Computed values

| Crystal | Space group | Method | Stiffness matrix element C44 [GPa] | Isotropic Poisson ratio (VRH) | Polycrystalline longitudinal sound velocity [km/s] | Polycrystalline transverse sound velocity [km/s] | Debye temperature from elastic wave velocities [K] |
|---|---|---|---|---|---|---|---|
| rhombohedral CaPbSSe | R3m, #160 | PET-OMAD-S (machine-learned potential) | 41.65 | 0.267 | 3.904 | 2.200 | 247.0 |